DFT results

* Zr2Ga in I4/mcm, (1 1 0) facet: r2SCAN specific surface energy 2.00 J/m^2
* chalcopyrite LiInSe2: r2SCAN net magnetic moment μ 0.00 μB/atom
* ScPt7Si2 in I4/mmm: r2SCAN net magnetic moment μ 0.00 μB/atom
* ThPtP in P-6m2: r2SCAN modulus of elasticity in shear 72 GPa, tensile modulus 186 GPa
* YGa2 in P6/mmm, (11-22) facet: r2SCAN+rVV10 work function Φ 4.08 eV
* NdOsCl in P-3m1: vdW-DF-cx E_f -1.13 eV/atom
* LaPt2GaSi in P4/nmm, (110) surface: r2SCAN specific surface energy 1.35 J/m^2
* Cd2MnTe3 in Imm2: HSE06 calculated lowest direct bandgap 2.09 eV, calculated fundamental gap including spin–orbit effects 1.92 eV
* CoIn2O4 in Fd-3m: the RPA on the spins' coupling (on r2SCAN+U's orbitals) (remark: too small to rank the orders) FM stabilisation energy in the random-phase approximation (RPA) -4 meV per magnetic atom
* θ-Al2O3 in C2/m: G0W0 from r2SCAN smallest direct bandgap in single-shot GW (G₀W₀) with spin–orbit effects 8.44 eV, calculated energy difference between the lowest direct and fundamental quasiparticle gaps (G₀W₀ including spin–orbit coupling) 0.37 eV
* BaFe2H6 in P6/mmm: r2SCAN first-stage gravimetric H2 release capacity 1.19 %
* ZnIn2Te4 in I-4: r2SCAN+rVV10 modulus of elasticity in shear 18 GPa, tensile modulus 45 GPa
* ScAuGe in P63mc: r2SCAN B_0 112 GPa
* VCr2C2 in Cmcm, (0 1 1) facet, no spin: PBEsol specific surface energy 3.02 J/m^2
* Cd3MnTe4 in Pmm2, (0 0 1) facet: r2SCAN+rVV10 specific surface energy 0.54 J/m^2
* perovskite SrVO3: r2SCAN+U B_0 194 GPa
* TiGeSi in Fdd2: PBEsol modulus of elasticity in shear 107 GPa, tensile modulus 256 GPa
* ScAlCO in P63mc: AFQMC on cohesion (with the RPA's size correction) AFQMC cohesive energy 6.38 eV/atom, correlation share of E_coh 31 %
* Ti2VO4 in Fdd2: r2SCAN+U E_f -2.83 eV/atom
* Mg6SeS5 in C2/m: diffusion Monte Carlo on cohesion (with LDA's fixed nodes, against r2SCAN) DMC correction to the cohesive energy -0.03 eV/atom
* Mn2FeAl3 in P4/mmm: PBEsol net magnetic moment μ 0.00 μB/atom
* Sb2C4O5F12 in C2/c, (1 0 0) facet: r2SCAN+D4 specific surface energy 0.09 J/m^2
* Ru3PdGa4 in P4/mmm, (110) surface: r2SCAN specific surface energy 1.68 J/m^2
* Ni5Zn3 in Cmmm: derived from VASP (r2SCAN) and from the RPA on formation and cohesion (on r2SCAN's orbitals) shift in formation energy E_f on going from DFT to RPA -0.023 eV/atom
* orthorhombic La2CoO4, transition: Néel: HSE06 fit to orders Néel temperature in the mean-field approximation from a fit to HSE06 energies of magnetic configurations 279 K, Weiss temperature θ from exchange constants fitted to HSE06 spin-configuration energies -311 K, HSE06 spin-wave bandwidth from exchange constants fitted to magnetic orderings 48 meV, spin-wave speed c from a spin model fitted to HSE06 energies of magnetic orderings 20.5 km/s
* ilmenite-type MgSnO3 in R-3, (10-17) facet: r2SCAN specific surface energy 1.22 J/m^2
* AuInI4 in P21/m, (1 0 -1) facet: r2SCAN+rVV10 specific surface energy 0.13 J/m^2
* Mn3(PO4)2 in P21/c: r2SCAN+U ρ 3.75 g/cm3, energy above the lowest-energy combination of other phases -24 meV atom⁻¹; vs experimental value: Mn3(PO4)2 (phase not stated): density 3.798 g/cm³ (X-ray cell)
* A15 Ti3Ir in Pm-3n, (211) surface: PBEsol specific surface energy 2.26 J/m^2
* Zr3NiO in Cmcm, (0 1 0) facet, no spin: PBEsol specific surface energy 1.65 J/m^2
* FeIr3 in P-6m2: r2SCAN E_f 0.00 eV/atom
* Sr4Nb5O15 in C2/m, (1 0 0) facet: r2SCAN work function Φ 2.90 eV